Simulation summary

Q: What does r2SCAN meta-GGA give for θ-CuAl₂ with Zn substituted on Al sites at the (101)[010] symmetric tilt grain boundary (ground-state solute position, one solute per 0.92 nm² of boundary) (remark: a lower structure of the clean boundary exists)?
A: The smallest Zn-Cu spacing around the Zn solute is 2.41 Å, the smallest Zn-Al spacing around the Zn solute is 2.60 Å, the Bader charge of solute Zn is -0.33 e and the Zn solute Voronoi volume is 14.3 Å³.

Task: estimate the r2SCAN+rVV10 result for Zn dopant at the coincidence-site-lattice interface between Cu(111) and two stacked graphene sheets (most stable site, one solute atom per 0.66 nm², matched at 12:13 surface cells, rotated by 16.1°, graphene strained by -1.5% and -1.5%) (remark: an idealized interface, with no sites tried inside the graphene).
Answer: smallest Zn-Cu spacing around the Zn solute 2.53 Å, smallest Zn-C spacing around the Zn solute 3.22 Å, Bader charge of solute Zn 0.21 e and Zn solute Voronoi volume 14.7 Å³

Task: estimate the r2SCAN meta-GGA result for Zn segregated at the Σ5 (310)[001] symmetric tilt grain boundary in fcc Cu (ground-state solute position, one solute per 0.81 nm² of boundary).
Answer: smallest Zn-Cu spacing around the Zn solute 2.58 Å, Bader charge of solute Zn 0.35 e and Zn solute Voronoi volume 14.4 Å³